First-principles data

Co6PtNi2 (P-3m1); PET-OMat-S (machine-learned potential); heat of formation: 0.04 eV per atom
Ca1 I6 Rb1 Sb1 (P312); HSE06; heat of formation: -1.21 eV per atom
ZrAgSn (P-62m); r2SCAN; heat of formation: -0.21 eV per atom
Mg2 N4 Ta1 V1 (P2/m); BEEF-vdW (remark: doubtful: it includes the strain energy of another functional's geometry); heat of formation: -1.00 eV per atom